{"compound": "CH4 on the α-cristobalite SiO2(101) facet with 4.9 Si–CH3 moieties per nm²", "system": "coverage 0.61 per nm², intact", "method": "r²SCAN+rVV10", "shortest adsorbate-surface C(ads)···H(surf) contact (non-bonded) [Å]": 2.75, "largest Δd(C-H) on adsorption [Å]": 0.002}
{"compound": "cubic diamond (carbon)", "system": "interstitial F, in the lowest form on its migration path", "method": "DD-r²SCAN", "remark": "depends on the cell's size; a rival form or path lies close; the same calculation in r2SCAN missed its lab check", "lowest principal value of the force dipole tensor at defect charge q = -1, Fermi level at the top of the valence band (positive when it dilates the crystal) [eV]": 10.0, "middle principal elastic dipole moment at charge -1, Fermi level at VBM (sign convention: positive expands the crystal) [eV]": 28.1, "P1 in the -1 charge state for EF = Ev (elastic dipole principal values ordered P1 ≥ P2 ≥ P3, positive for dilatation of the crystal) [eV]": 76.2}
{"compound": "amorphous multicomponent oxide with In, Ga and Zn cations in a mole ratio of 4:2:3", "system": "O atom (bonded to 1 In, 1 Ga and 2 Zn; 3.77 Å from the defect) at interstitial H (charge +1; as a hydroxyl; nearest metals Zn at 2.3 Å, Zn at 2.4 Å, In at 2.7 Å, In at 2.8 Å and Ga at 2.9 Å)", "method": "DFT (r2SCAN)", "remark": "such values missed their lab check; a learned potential made the glass; the structure isn't a minimum in HSE06; includes a lasting rearrangement of the glass", "¹⁷O quadrupolar coupling constant C_Q [MHz]": 5.36, "quadrupole asymmetry parameter η": 0.27}
{"compound": "Heusler ScAg2In", "system": "r2SCAN structure", "method": "LAK + Boltzmann transport with a constant mean free path", "remark": "not checked against measurements", "transverse Lorentz-force magnetoresistance Δρ/ρ (mean over three axes, B × MFP = 100 T nm) [%]": 1.5, "transverse Lorentz-force magnetoresistance Δρ/ρ (mean over three axes, B × MFP = 1000 T nm) [%]": 51, "longitudinal orbital magnetoresistance Δρ/ρ at Bℓ = 100 T nm, averaged over three axes [%]": 0.95, "longitudinal orbital magnetoresistance Δρ/ρ at Bℓ = 1000 T nm, averaged over three axes [%]": 14}
{"compound": "the gas-phase dissociative electron attachment e⁻ + XeF → Xe + F⁻", "method": "PBE0-D3(BJ)//ωB97X-D3(BJ)", "remark": "not checked against measurements", "thermochemical reaction threshold ΔE(0 K) [eV]": -2.84}
{"compound": "wurtzite AlN with Ca on 8.33% of the cation sites and Ti on 8.33% of the cation sites", "system": "(0001) film at -3% biaxial strain, one quasi-random Al40Ca4Ti4N48 cell", "method": "r²SCAN+rVV10", "mass density ρ [g/cm^3]": 3.442, "effective polar phonon wavenumber perpendicular to c [cm⁻¹]": 659, "effective polar phonon frequency along c [cm⁻¹]": 579}
{"compound": "HfO2", "space_group": "Pca21", "system": "vacancy of Hf next to a vacancy of O, charge -1, spin 1/2, on the O site with 3 Hf at a mean 2.10 Å, about C1 symmetry, nucleus: O with 3 Hf at 2.08 to 2.71 Å and 1 O at 2.22 Å, with the most spin", "method": "hybrid DFT (HSE06)", "remark": "this charge is never the stable one; the electron may be partly the host's own", "isotropic part of the ¹⁷O hyperfine tensor [MHz]": -43.9, "¹⁷O dipolar hyperfine coupling T (A∥ = a_iso + 2T) [MHz]": -109, "¹⁷O CQ [MHz]": -11.3, "η": 0.23, "spin-up minus spin-down electron count in the atom's Voronoi cell [electrons]": 0.698, "atomic s spin population ρs (PAW sphere) [electrons]": 0.010}
{"compound": "gaseous CrO2F⁺", "system": "singlet, cation of: fluorodioxochromium", "method": "ωB97X-D3(BJ)", "net atomic charge of chromium in the Hirshfeld scheme [e]": 1.24, "per-atom O Hirshfeld charge [e]": -0.07, "net atomic charge of fluorine in the Hirshfeld scheme [e]": -0.11}
{"compound": "Si(100)-(2×1) passivated with one Cl per dimer atom (two per dimer)", "system": "etch step (*Si)SiCl3 + Cl(g) → *Si• + SiCl4(g) (Cl• breaking the last Si-Si back bond; once the site has reacted with 2 Cl2; Ge in place of one of the site's Si neighbours), 1.18 nm² cell", "method": "r²SCAN+rVV10", "remark": "includes the strain of a crowded layer; without the halogen atom's spin-orbit coupling", "ZPVE correction to the saddle-point energy relative to isolated reactants [eV]": 0.00, "zero-point energy correction to the pre-reaction adsorption energy [eV]": 0.01, "ΔZPE of reaction (separated reactants → separated products) [eV]": 0.02}
{"compound": "Si nitride Si-N bond cleavage by NH2O⁻ (Si(NH2)3-N(SiH3)2 cluster, aqueous phase)", "system": "3 further explicit waters, etchant at 1 mol/L, associative path", "method": "ωB97M-V/SMD//B3LYP-D4", "remark": "this method missed its lab check; the change with temperature is unreliable; ωB97M-V's Si-N barriers are far below those from measured etch rates", "effective activation Gibbs energy at 80 °C (maximum rise above the lowest preceding minimum, reactants included) [kJ/mol]": 102.1, "log10 of the per-bond transition state theory rate in s⁻¹ at 80 °C in 1 M etchant": -2.2}
{"compound": "gas-phase reaction Al(CH3CH(CH2)CH3)2F → AlH(CH3CH(CH2)CH3)F + CH3C(CH2)CH3", "method": "transition-state theory on PBE0-D3(BJ) with Lindemann falloff", "remark": "the same calculation in ωB97M-V missed its lab check on main-group rates; the saddle lies below the separated products", "base-10 logarithm of the reaction rate constant in s⁻¹ at 300 °C in N2 at 100 Pa": 2.5}
{"compound": "a Si dangling bond (backed by three Si) near the interface of Al2O3 on Si(001)", "system": "0.5 Å into the Si from interface 2, the lower (001) face of Si against Al2O3, total charge 0, reaction: Si• + H2 → Si-H + H", "method": "RPBE", "remark": "one path at one site in one model; the released atom ends up bonded, not free; the same calculation in HSE06 missed its lab check", "formation energy of the initial state from the neutral dangling bond and gas-phase H2 [eV]": 0.41, "apparent activation energy relative to the separated neutral dangling bond and gas-phase H2 [eV]": 1.47, "energy change from the isolated neutral dangling bond and gaseous H2 to the final state [eV]": 0.54, "reaction energy from isolated reactants to isolated products [eV]": 1.25}
{"compound": "CH2CN(ads) → CHCN(ads) + H(ads) on the Ni(111) surface", "method": "RPBE//rev-vdW-DF2", "remark": "not checked against measurements", "energy change of the surface reaction, each species adsorbed on its own [eV]": 0.24}
{"compound": "amorphous multicomponent oxide with In, Ga and Zn cations in a mole ratio of 2:3:1", "system": "Ga atom (bonded to 4 O at 1.83 to 1.90 Å), defect-free, quenched sample 1", "method": "LAK on r²SCAN geometries", "remark": "such values missed their lab check; a learned potential made the glass", "⁷¹Ga quadrupolar coupling constant C_Q [MHz]": 7.6}
{"compound": "the reaction SiH3* → SiH2* + H* on Mo/Si-terminated tetragonal MoSi2(110)", "method": "rev-vdW-DF2", "remark": "this method missed its lab check", "reaction barrier measured from the adsorbed reactant [eV]": 0.22}
{"compound": "amorphous Al2O3 surface with an OH density of 7.2 nm⁻²", "system": "reaction O-H* + Ru(EtCp)2 → O-Ru(EtCp)* + EtCpH (Ru(EtCp)2 = bis(ethylcyclopentadienyl)ruthenium) at a full inhibitor layer of acetic acid (bound by AcOH + OH* → C2H3O2* + H2O; 5.4 per nm²), 1.11 nm² cell", "method": "r²SCAN+rVV10", "remark": "not checked against measurements; from a constrained structure, not a true saddle; one patch of a glass that a learned potential made; the reference layer relaxed to a lower form; the slab has a lower form", "ΔETS (vs. separated reactants) [eV]": 5.45, "shift of the transition-state energy by the inhibitor, inhibited less uninhibited surface, each at its best site [eV]": 4.59}